Calculated properties

1. tetragonal Ca₅PoSe₄ [I4/m]: r2SCAN+rVV10 shifted to the HSE06 gap long-wavelength refractive index 2.32, high-frequency dielectric constant 5.40, refractive index at a wavelength of 589 nm 2.46, birefringence Δn at long wavelengths 0.001, birefringence (λ = 589 nm) 0.003, Abbe number 13
2. monoclinic Bi₂InS₄F [C2/m]: r2SCAN shifted to the HSE06 gap long-wavelength refractive index 2.77, high-frequency dielectric constant 7.67, refractive index at a wavelength of 589 nm 3.02, birefringence Δn at long wavelengths 0.276, birefringence (λ = 589 nm) 0.364, absorption threshold for vertical transitions at α = 1 μm⁻¹ 2.68 eV
3. PrMoO4 [C2/c]: r2SCAN+U shifted to the HSE06 gap long-wavelength refractive index 2.24, high-frequency dielectric constant 5.02, refractive index at a wavelength of 589 nm 2.35, birefringence Δn at long wavelengths 0.107, birefringence (λ = 589 nm) 0.112, absorption threshold for vertical transitions at α = 1 μm⁻¹ 2.21 eV
4. RbTlSiS3 [C2/m]: r2SCAN+rVV10 shifted to the HSE06 gap long-wavelength refractive index 2.20, high-frequency dielectric constant 4.84, refractive index at a wavelength of 589 nm 2.31, birefringence Δn at long wavelengths 0.141, birefringence (λ = 589 nm) 0.176, Abbe number 14
5. Ba3AlP3 [Cmce]: r2SCAN+rVV10 shifted to the HSE06 gap long-wavelength refractive index 2.79, high-frequency dielectric constant 7.81, refractive index at a wavelength of 589 nm 3.30, birefringence Δn at long wavelengths 0.109, birefringence (λ = 589 nm) 0.381, absorption threshold for vertical transitions at α = 1 μm⁻¹ 1.46 eV
6. beta-BaVSi₂O₇: r2SCAN+U shifted to the HSE06 gap long-wavelength refractive index 1.75, high-frequency dielectric constant 3.06, refractive index at a wavelength of 589 nm 1.77, birefringence Δn at long wavelengths 0.118, birefringence (λ = 589 nm) 0.126, Abbe number 53 [experimental value: BaVSi2O7 (suzukiite): refractive index 1.739 (at 589 nm, single value)]
7. tetragonal Ba₅BiSbO₂ [P4/mmm]: r2SCAN+rVV10 shifted to the HSE06 gap long-wavelength refractive index 2.79, high-frequency dielectric constant 7.79, refractive index at a wavelength of 589 nm 3.00, birefringence Δn at long wavelengths 0.209, birefringence (λ = 589 nm) 0.084, absorption threshold for vertical transitions at α = 1 μm⁻¹ 1.05 eV
8. tetragonal Ba₂PtO₄ [I4₁/acd]: r2SCAN shifted to the HSE06 gap long-wavelength refractive index 2.60, high-frequency dielectric constant 6.77, refractive index at a wavelength of 589 nm 3.59, birefringence Δn at long wavelengths 0.382, birefringence (λ = 589 nm) 1.552, absorption threshold for vertical transitions at α = 1 μm⁻¹ 2.16 eV
9. triclinic Hg₃GeO₄ [P1]: r2SCAN+rVV10 shifted to the HSE06 gap long-wavelength refractive index 2.26, high-frequency dielectric constant 5.10, refractive index at a wavelength of 589 nm 2.39, birefringence Δn at long wavelengths 0.424, birefringence (λ = 589 nm) 0.514, Abbe number 11
10. RaPuBr6 [R-3]: r2SCAN+rVV10 shifted to the HSE06 gap long-wavelength refractive index 1.93, high-frequency dielectric constant 3.72, refractive index at a wavelength of 589 nm 2.15, birefringence Δn at long wavelengths 0.028, birefringence (λ = 589 nm) 0.160, absorption threshold for vertical transitions at α = 1 μm⁻¹ 2.10 eV
11. monoclinic Sn₃Se₂S₂ [C2/m]: r2SCAN+rVV10 shifted to the HSE06 gap long-wavelength refractive index 2.95, high-frequency dielectric constant 8.70, refractive index at a wavelength of 589 nm 3.42, birefringence Δn at long wavelengths 0.089, birefringence (λ = 589 nm) 0.154, absorption threshold for vertical transitions at α = 1 μm⁻¹ 1.55 eV
12. Li7O2Cl3 [I4/mmm]: r2SCAN shifted to the HSE06 gap long-wavelength refractive index 1.70, high-frequency dielectric constant 2.88, refractive index at a wavelength of 589 nm 1.72, birefringence Δn at long wavelengths 0.000, birefringence (λ = 589 nm) 0.001, Abbe number 49
13. monoclinic Na₂WCl₆ [P2₁/c]: r2SCAN+U+rVV10 shifted to the HSE06 gap long-wavelength refractive index 1.94, high-frequency dielectric constant 3.75, refractive index at a wavelength of 589 nm 2.02, birefringence Δn at long wavelengths 0.077, birefringence (λ = 589 nm) 0.119, absorption threshold for vertical transitions at α = 1 μm⁻¹ 1.83 eV
14. Ba2TeO5 [C2/c]: r2SCAN shifted to the HSE06 gap long-wavelength refractive index 1.91, high-frequency dielectric constant 3.65, refractive index at a wavelength of 589 nm 1.94, birefringence Δn at long wavelengths 0.021, birefringence (λ = 589 nm) 0.022, Abbe number 39
15. orthorhombic Ba₂InGaO₅ [Imma]: r2SCAN shifted to the HSE06 gap long-wavelength refractive index 1.94, high-frequency dielectric constant 3.76, refractive index at a wavelength of 589 nm 1.98, birefringence Δn at long wavelengths 0.024, birefringence (λ = 589 nm) 0.024, Abbe number 29
16. Bi2(SO4)3 [R-3c]: r2SCAN shifted to the HSE06 gap + spin-orbit coupling long-wavelength refractive index 1.71, high-frequency dielectric constant 2.93, refractive index at a wavelength of 589 nm 1.75, birefringence Δn at long wavelengths 0.001, birefringence (λ = 589 nm) 0.001, Abbe number 26
17. monoclinic MnH₂Se₂O₈ [P2₁/c]: r2SCAN+U shifted to the HSE06 gap long-wavelength refractive index 1.70, high-frequency dielectric constant 2.91, refractive index at a wavelength of 589 nm 1.73, birefringence Δn at long wavelengths 0.040, birefringence (λ = 589 nm) 0.042, Abbe number 38
18. orthorhombic ordered Mg₀.₅Cd₀.₅Te [Pmc2₁]: r2SCAN+rVV10 shifted to the HSE06 gap long-wavelength refractive index 2.45, high-frequency dielectric constant 6.00, refractive index at a wavelength of 589 nm 2.67, birefringence Δn at long wavelengths 0.013, birefringence (λ = 589 nm) 0.014, absorption threshold for vertical transitions at α = 1 μm⁻¹ 2.46 eV
19. CsKWF6 [P-31c]: r2SCAN+U shifted to the HSE06 gap long-wavelength refractive index 1.44, high-frequency dielectric constant 2.08, refractive index at a wavelength of 589 nm 1.46, birefringence Δn at long wavelengths 0.011, birefringence (λ = 589 nm) 0.010, absorption threshold for vertical transitions at α = 1 μm⁻¹ 6.15 eV
20. trigonal Rb₃Ac(AsO₄)₂ [P3̄m1]: r2SCAN shifted to the HSE06 gap long-wavelength refractive index 1.66, high-frequency dielectric constant 2.75, refractive index at a wavelength of 589 nm 1.68, birefringence Δn at long wavelengths 0.022, birefringence (λ = 589 nm) 0.023, Abbe number 54
21. triclinic calcium pyrovanadate [P1̄]: r2SCAN shifted to the HSE06 gap long-wavelength refractive index 1.99, high-frequency dielectric constant 3.98, refractive index at a wavelength of 589 nm 2.05, birefringence Δn at long wavelengths 0.089, birefringence (λ = 589 nm) 0.099, Abbe number 27
22. monoclinic BaGa₂Si₂O₈ [P2₁/c]: r2SCAN shifted to the HSE06 gap long-wavelength refractive index 1.61, high-frequency dielectric constant 2.59, refractive index at a wavelength of 589 nm 1.62, birefringence Δn at long wavelengths 0.010, birefringence (λ = 589 nm) 0.010, Abbe number 65
23. rhombohedral LiInSn₂Br₆ [R3]: r2SCAN+rVV10 shifted to the HSE06 gap long-wavelength refractive index 2.27, high-frequency dielectric constant 5.16, refractive index at a wavelength of 589 nm 2.48, birefringence Δn at long wavelengths 0.024, birefringence (λ = 589 nm) 0.060, absorption threshold for vertical transitions at α = 1 μm⁻¹ 2.47 eV
24. InAsSe3 [Cmc21]: r2SCAN+rVV10 shifted to the HSE06 gap long-wavelength refractive index 3.56, high-frequency dielectric constant 12.7, refractive index at a wavelength of 589 nm 4.95, birefringence Δn at long wavelengths 0.317, birefringence (λ = 589 nm) 1.303, absorption threshold for vertical transitions at α = 1 μm⁻¹ 1.80 eV
25. C19H14O3 [P-1]: r2SCAN+rVV10 shifted to the HSE06 gap long-wavelength refractive index 1.86, high-frequency dielectric constant 3.44, refractive index at a wavelength of 589 nm 1.94, birefringence Δn at long wavelengths 0.404, birefringence (λ = 589 nm) 0.491, Abbe number 12
26. Rb3IrH6 [Fm-3m]: r2SCAN shifted to the HSE06 gap long-wavelength refractive index 1.81, high-frequency dielectric constant 3.27, refractive index at a wavelength of 589 nm 1.85, Abbe number 29, absorption threshold for vertical transitions at α = 1 μm⁻¹ 5.18 eV, computed optical absorption onset relative to Eg 0.67 eV
27. cubic Rb₄CdPu₃O₁₂ [Im3̄m]: r2SCAN shifted to the HSE06 gap long-wavelength refractive index 2.36, high-frequency dielectric constant 5.57, refractive index at a wavelength of 589 nm 3.52, absorption threshold for vertical transitions at α = 1 μm⁻¹ 2.05 eV, computed optical absorption onset relative to Eg 0.05 eV, absorption threshold for vertical transitions at α = 10 μm⁻¹ 2.08 eV
28. NaPbPdO4 [C2/c]: r2SCAN shifted to the HSE06 gap long-wavelength refractive index 2.38, high-frequency dielectric constant 5.65, refractive index at a wavelength of 589 nm 2.85, birefringence Δn at long wavelengths 0.196, birefringence (λ = 589 nm) 0.915, absorption threshold for vertical transitions at α = 1 μm⁻¹ 2.01 eV
29. monoclinic BaAl₂As₂ [P2₁/c]: r2SCAN+rVV10 shifted to the HSE06 gap long-wavelength refractive index 3.19, high-frequency dielectric constant 10.2, refractive index at a wavelength of 589 nm 3.96, birefringence Δn at long wavelengths 0.126, birefringence (λ = 589 nm) 0.345, absorption threshold for vertical transitions at α = 1 μm⁻¹ 1.78 eV
30. tetragonal zinc(II) chloride [P4₂/nmc]: r2SCAN+rVV10 shifted to the HSE06 gap long-wavelength refractive index 1.77, high-frequency dielectric constant 3.12, refractive index at a wavelength of 589 nm 1.79, birefringence Δn at long wavelengths 0.000, birefringence (λ = 589 nm) 0.001, Abbe number 43 [experimental value: ZnCl2 (phase not stated): refractive index 1.687 (at 589 nm, uniaxial)]
31. tetragonal CuAuAl₂Se₄ [I4̄2m]: r2SCAN shifted to the HSE06 gap long-wavelength refractive index 2.66, high-frequency dielectric constant 7.08, refractive index at a wavelength of 589 nm 2.85, birefringence Δn at long wavelengths 0.052, birefringence (λ = 589 nm) 0.255, absorption threshold for vertical transitions at α = 1 μm⁻¹ 1.39 eV
32. tetragonal aluminium thiophosphate [I4̄]: r2SCAN shifted to the HSE06 gap long-wavelength refractive index 2.22, high-frequency dielectric constant 4.93, refractive index at a wavelength of 589 nm 2.30, birefringence Δn at long wavelengths 0.055, birefringence (λ = 589 nm) 0.056, Abbe number 21